Calculated properties

LDA predicts that ZrTiInC (space group P-6m2) (remark: doubtful: it includes the strain energy of another functional's geometry) has an E$_{f}$ of -0.75 eV atom⁻¹.
SevenNet-l3i5 (machine-learned potential) gives SnHf$_{3}$O$_{8}$ (space group P3m1) an E$_{f}$ of -2.80 eV atom⁻¹.